Computed values

rutile TiO2 ((111) film clamped to the lattice of RhO2, space group C2/m, the ideal rutile cell's axes a ≤ b) was studied in r²SCAN+rVV10 (remark: not checked against measurements; its symmetry isn't settled), where its a-axis lattice constant equals 4.533 Å, its lattice parameter b equals 4.533 Å, its lattice parameter c equals 2.980 Å, its V/f.u. equals 30.61 Å^3 and its max. cell-angle deviation from 90° equals 1.5 degrees.
Ordered Se-for-Si substitution (1 per 16 Si sites) in Si (#227) (Si$_{15}$Se (F-43m), uncharged cell, pure shear stress on (111) along [11-2], other stresses zero) was studied in r²SCAN, where its ΔV/V$_{0}$ at shear strain γ = 37.6% equals -5.6 %, its ΔV/V$_{0}$ at shear strain γ = 38.5% equals -6.0 % and its ΔV/V$_{0}$ at shear strain γ = 39.4% equals -6.3 %.
Within RPBE//rev-vdW-DF2, the surface reaction SiF$_{4}$_ads → SiF$_{3}$_ads + F_ads on Mo(321) with 16.2 × 10¹⁴ cm⁻² of preadsorbed Si (supercell area of 1.11 nm²) (remark: the reactant is unbound in this method, so this means little) is found to have an intrinsic activation energy of the surface step, from the adsorbed reactant of 1.46 eV.
Within LC-ωPBE-D3(BJ)/SMD//B3LYP-D4, the aqueous cleavage of the Si-C bond of Si(CH2SiH3)2(OH)-CH2SiH3 (a cluster model of SiC or SiCO) by F⁻ (3 further explicit waters, etchant at 1 mol/L, associative path) (remark: this method missed its lab check; the change with temperature is unreliable) is found to have a log10 of the per-bond transition state theory rate in s⁻¹ at 80 °C in 1 M etchant of -13.5.
An O atom (bonded to 3 Ga; 3.85 Å from the defect) at interstitial H (charge -1; as a hydroxyl; nearest metals Ga at 2.3 Å, Ga at 2.4 Å, In at 2.6 Å, Ga at 2.8 Å and Ga at 3.0 Å) in amorphous In-Ga mixed oxide with a molar In-to-Ga ratio of 1:5 was studied in r²SCAN (remark: such values missed their lab check; a learned potential made the glass; metals trap two of the electrons, and in HSE06 such forms are almost never as stable as charge +1), where its ¹⁷O quadrupolar coupling constant C_Q equals 4.93 MHz and its quadrupolar asymmetry parameter η$_{Q}$ equals 0.70.
CH$_{3}$CHCH* → CH$_{3}$CCH* + H* on Co/Si-terminated CoSi$_{2}$(110) was studied in harmonic transition-state theory on rev-vdW-DF2 (remark: this method missed its lab check on barriers), where its log10(k$_{f}$/s⁻¹) at 200 °C equals 5.6, its log10(k$_{f}$/s⁻¹) at 300 °C equals 6.8, its log10(k$_{f}$/s⁻¹) at 400 °C equals 7.7 and its common logarithm of the rate constant of the back reaction in s⁻¹ per site, at 300 °C and unit coverages equals 7.4.
Within HSE06, a C dangling bond (backed by three Si) near the interface of SiO2 on the polar faces of 4H-SiC (model 2) (1.0 Å into the 4H-SiC from interface 2, the C face, (000-1), of 4H-SiC against SiO2) (remark: one site in one model; this method failed its lab check) is found to have an optical charge-transition level from charge 0 to -1, relative to the 4H-SiC VBM of 2.16 eV, a reorganisation energy released in charge state -1 after vertical charge transition from 0 of 0.58 eV, an optical charge-transition level from charge -1 to 0, relative to the 4H-SiC VBM of 1.00 eV, a reorganisation energy released in charge state 0 after vertical charge transition from -1 of 0.58 eV and a ΔQ (0/-1) of 1.5 amu^½ Å.
SiH3(NMe2) adsorbed on Si0.5Ge0.5(100)-(2×1), with one Cl on each dimer atom (molecular adsorption, coverage 0.82 nm⁻²) was studied in r²SCAN+rVV10 (remark: one random arrangement of the alloy), where its nearest nonbonded approach of adsorbate N to surface Cl equals 3.04 Å.
the reaction H2* → 2 H* on Ru(0001) precovered with 1.9 acac per nm² (1.59 nm² cell, acac: acetylacetonate) was studied in rev-vdW-DF2, where its d(H–H) at the saddle point for the bond being cleaved equals 1.17 Å, its magnitude of the TS imaginary frequency with the slab atoms held fixed equals 789 cm-1, its net Bader charge of the adsorbate at the transition state equals -0.13 e and its ZPVE correction to the forward barrier height equals -0.08 eV.
Within r²SCAN+rVV10, one Fe atom on suspended single-layer 1H-MoS$_{2}$ with one O substituting for S on the upper side (adsorption site on approach from below) (remark: this method missed its lab check) is found to have a height relative to the layer mid-plane (negative below) of -2.53 Å.
an extra Al atom in amorphous TiSi2O6 (charge +3, Fermi level at mid-gap, mean over cells' lowest sites) was studied in HSE06 on r²SCAN geometries (remark: not checked against measurements; a learned potential made the glass), where its solution energy relative to an isolated Al atom equals -6.59 eV.
the reaction MoO2Br2(g) + 5 SiH3N(CH3)2(g) → MoSi2(s) + 5 CH3NCH2(g) + SiBr2(g) + 2 SiO(g) + 10 H2(g) was studied in rev-vdW-DF2 (remark: this method missed its lab check, putting depositions too far uphill), where its electronic energy of reaction equals 8.64 eV, its Gibbs reaction energy at 200 °C, all gases at 1 bar each equals 0.14 eV, its Gibbs reaction energy at 300 °C, all gases at 1 bar each equals -1.36 eV and its Gibbs reaction energy at 400 °C, all gases at 1 bar each equals -2.88 eV.
an isolated neutral K–Re atom pair (lowest state found, head-on (180° c.m. scattering), c.m. energies) was studied in scalar-relativistic CCSD(T) (remark: not checked against measurements; lacks spin-orbit coupling, which matters here), where its classical turning point at 3 eV equals 2.058 Å, its classical turning point at 10 eV equals 1.661 Å, its classical turning point at 30 eV equals 1.380 Å and its classical turning point at 100 eV equals 1.082 Å.
Within HSE06, a boron-for-silicon substitution adjacent to a phosphorus-for-silicon substitution ($\mathrm{B_{Si}}$–$\mathrm{P_{Si}}$) in quartz (SiO$_{2}$) (#154) (charge -1, spin 1/2, about C1 symmetry, nucleus: P with 4 O at 1.60 to 1.75 Å, part of the defect and with the most spin) (remark: this charge is never the stable one; the isotropic part lacks core polarization) is found to have an isotropic ³¹P hyperfine coupling constant of 3109 MHz and a dipolar ³¹P hyperfine coupling T (A∥ = A$_{iso}$ + 2T) of 131 MHz.
Within r²SCAN, kotulskite (PdTe) (P63/mmc) (r2SCAN structure) is found to have a G/A (ballistic) across (0001) of 0.897 ×10¹⁵ S/m², a G/A (ballistic) across (10-10) of 0.587 ×10¹⁵ S/m², a G/A (ballistic) across (11-20) of 0.613 ×10¹⁵ S/m² and a G/A (ballistic) across (10-11) of 0.665 ×10¹⁵ S/m².
Interstitial Ru in TiTaN2 (I41/amd) (an ordered alloy) was studied in r²SCAN, where its Ru Bader charge equals -0.13 e, its Ru site moment, m(Ru) equals 0.0 μB, its defect relaxation volume equals 24.3 Å^3, its shortest Ru-N interatomic distance equals 2.00 Å and its shortest Ru-Ti interatomic distance equals 2.17 Å.